r2SCANh gives cubic In<sub>24</sub>Al<sub>7</sub>SbP<sub>32</sub> (space group P-43m, #215) a calculated E<sub>g</sub>^SOC of 0.94 eV, a crystallographic density D<sub>x</sub> of 4.30 g cm⁻³ and an energy above the lowest-energy combination of other phases of 39 meV/atom. DFT-HSE06 gives monoclinic LaPr<sub>15</sub>I<sub>16</sub>O<sub>80</sub> (space group C2, #5) (remark: 4f levels left out) a calculated E<sub>g</sub>^SOC of 3.13 eV. r2SCANh predicts that triclinic Ag<sub>16</sub>Ga<sub>15</sub>SbTe<sub>8</sub>S<sub>24</sub> (space group P1, #1) has a calculated E<sub>g</sub>^SOC of 1.81 eV, a crystallographic density D<sub>x</sub> of 5.12 g cm⁻³ and an energy above the lowest-energy combination of other phases of 44 meV/atom. DFT-HSE06 gives orthorhombic Ba<sub>8</sub>Sr<sub>8</sub>Ca<sub>8</sub>Mo<sub>8</sub>O<sub>47</sub>S (space group Imm2, #44) a calculated E<sub>g</sub>^SOC of 2.90 eV. r2SCANh predicts that monoclinic Mg<sub>15</sub>HgW<sub>8</sub>O<sub>40</sub> (space group Cm, #8) has a calculated E<sub>g</sub>^SOC of 3.34 eV, a crystallographic density D<sub>x</sub> of 5.73 g cm⁻³ and an energy above the lowest-energy combination of other phases of 91 meV/atom. HSEsol gives Cs16LiCu15Se16 (space group C2/m) a calculated E<sub>g</sub>^SOC of 2.42 eV, a crystallographic density D<sub>x</sub> of 4.63 g cm⁻³ and an energy above the lowest-energy combination of other phases of 42 meV/atom. DFT-HSE06 predicts that monoclinic Gd<sub>7</sub>LuNb<sub>8</sub>O<sub>32</sub> (space group C2, #5) has a calculated E<sub>g</sub>^SOC of 5.24 eV. r2SCANh predicts that monoclinic Ga<sub>8</sub>TaNb<sub>7</sub>O<sub>32</sub> (space group Cm, #8) has a calculated E<sub>g</sub>^SOC of 4.97 eV, a crystallographic density D<sub>x</sub> of 5.33 g cm⁻³ and an energy above the lowest-energy combination of other phases of 2 meV/atom. HSE06+D3 gives monoclinic N<sub>16</sub>PoS<sub>15</sub>F<sub>48</sub> (space group Cm, #8) a calculated E<sub>g</sub>^SOC of 2.56 eV, a crystallographic density D<sub>x</sub> of 2.36 g cm⁻³ and an energy above the lowest-energy combination of other phases of 537 meV/atom. DFT-HSE06 gives rhombohedral Cd<sub>12</sub>Zn<sub>4</sub>TeSe<sub>15</sub> (space group R3m, #160) a calculated E<sub>g</sub>^SOC of 1.49 eV. r2SCANh predicts that monoclinic Ba<sub>16</sub>TaP<sub>7</sub>O<sub>24</sub>N<sub>8</sub> (space group Cm, #8) has a calculated E<sub>g</sub>^SOC of 4.67 eV, a crystallographic density D<sub>x</sub> of 5.60 g cm⁻³ and an energy above the lowest-energy combination of other phases of 22 meV/atom. DFT-HSE06 predicts that rhombohedral SrMg<sub>15</sub>B<sub>144</sub>N<sub>16</sub> (space group R3m, #160) has a calculated E<sub>g</sub>^SOC of 2.18 eV. r2SCANh predicts that triclinic MgBe<sub>7</sub>Ge<sub>8</sub>As<sub>4</sub>P<sub>12</sub> (space group P1, #1) has a calculated E<sub>g</sub>^SOC of 1.55 eV, a crystallographic density D<sub>x</sub> of 3.76 g cm⁻³ and an energy above the lowest-energy combination of other phases of 32 meV/atom. DFT-HSE06 predicts that Al54AsN53 (space group R3) has a calculated E<sub>g</sub>^SOC of 4.51 eV. r2SCAN's bands with HSE06's correction to the gap (with spin-orbit coupling) gives GeSeS (space group I212121) (temperature: 300, carriers: holes, doping: 19) a calculated E<sub>g</sub>^SOC of 2.68 eV. DFT-HSE06 gives Ba5CdTa36O96 (space group C2) a calculated E<sub>g</sub>^SOC of 3.80 eV.